Q: What does LAK on r²SCAN+rVV10 geometries give for substitutionally doped 2H-WSe₂ (P63/mmc, F on Se, site fraction 6.25%, N_F = 2.0×10²¹ cm⁻³) (bulk layered crystal, periodic array of neutral dopants, at the undoped r2SCAN+rVV10 lattice, site symmetry m, no spin-orbit coupling) (remark: not checked against measurements; another form is close in energy, and other methods may prefer it)?
A: The total spin moment per impurity is 1 μ_B, the spin magnetic moment at the F site is 0.05 μ_B and the magnetic moment on the neighbours of F is 0.90 μ_B.

Task: estimate the HSE06 on r²SCAN geometries result for GaAlAs2 (P-4m2) with C on 12.5% of the Ga sites (1.4×10²¹ cm⁻³) (ordered alloy, periodic array of neutral dopants, at the undoped r2SCAN lattice, no spin-orbit coupling) (remark: not checked against measurements; unreliable, as the coarse k-mesh may polarize the carriers falsely; its carriers are neither clearly free nor bound).
Answer: total spin moment per impurity 0.50 μ_B, spin magnetic moment at the C site 0.06 μ_B and magnetic moment on the neighbours of C 0.10 μ_B

Q: What does r2SCAN give for Si (Fd-3m) with Cd on 1.56% of the Si sites (7.7×10²⁰ cm⁻³) (periodic array of neutral dopants, at the undoped r2SCAN lattice, no spin-orbit coupling) (remark: not checked against measurements; its carriers are neither clearly free nor bound)?
A: The total spin moment per impurity is 1.39 μ_B, the spin magnetic moment at the Cd site is 0.12 μ_B and the magnetic moment on the neighbours of Cd is 0.25 μ_B.

Q: What does LAK on r²SCAN geometries give for hexagonal AlN (P63mc) with Se substituting for 6.25% of the N atoms (3.0×10²¹ cm⁻³) (periodic array of neutral dopants, at the undoped r2SCAN lattice, no spin-orbit coupling) (remark: not checked against measurements; the structure may be peculiar to so small a cell)?
A: The total spin moment per impurity is 1 μ_B, the spin magnetic moment at the Se site is 0.00 μ_B and the magnetic moment on the neighbours of Se is 0.23 μ_B.

Q: What does TASK on r²SCAN geometries give for titanium-doped GaAs (F-43m) with a dopant concentration of 6.9×10²⁰ atoms/cm³ (3.12% of the gallium replaced) (periodic array of neutral dopants, at the undoped r2SCAN lattice, site symmetry -42m, no spin-orbit coupling) (remark: not checked against measurements; another form is close in energy, and other methods may prefer it)?
A: The total spin moment per impurity is 1 μ_B, the spin magnetic moment at the Ti site is 0.99 μ_B and the magnetic moment on the neighbours of Ti is -0.15 μ_B.

Q: What does LAK on r²SCAN geometries give for heavily doped Ge (Fd-3m) with Mn substituting for 1.56% of the host atoms (6.8×10²⁰ cm⁻³) (periodic array of neutral dopants, at the undoped r2SCAN lattice, no spin-orbit coupling, conduction band edge taken at L) (remark: not checked against measurements; its carriers are neither clearly free nor bound)?
A: The total spin moment per impurity is 3.02 μ_B, the spin magnetic moment at the Mn site is 3.77 μ_B and the magnetic moment on the neighbours of Mn is -0.46 μ_B.

Task: estimate the TASK on r²SCAN+rVV10 geometries result for substitutionally V-doped HfS₂ (P-3m1, 2.08% of Hf sites, 3.1×10²⁰ cm⁻³) (bulk layered crystal, periodic array of neutral dopants, at the undoped r2SCAN+rVV10 lattice, no spin-orbit coupling) (remark: not checked against measurements).
Answer: total spin moment per impurity 1 μ_B, spin magnetic moment at the V site 1.25 μ_B and magnetic moment on the neighbours of V -0.23 μ_B

Task: estimate the HSE06 on r²SCAN geometries result for Zn₂SnO₄ (P₄₁₂₂), with 6.25% of Zn replaced by Ti (1.5 × 10^21 cm^-3) (periodic array of neutral dopants, site beside 6 O, at the undoped r2SCAN lattice, site symmetry 2, no spin-orbit coupling) (remark: not checked against measurements; unreliable, as the coarse k-mesh may polarize the carriers falsely).
Answer: total spin moment per impurity 1.01 μ_B, spin magnetic moment at the Ti site 0.88 μ_B and magnetic moment on the neighbours of Ti -0.02 μ_B